Computed values

the gas-phase ion-pair formation e⁻ + WClBr2 → WClBr⁺ + Br⁻ + e⁻ / B2GP-PLYP-D3(BJ)//ωB97X-D3(BJ) (remark: not checked against measurements) / thermochemical onset at 0 K 8.52 eV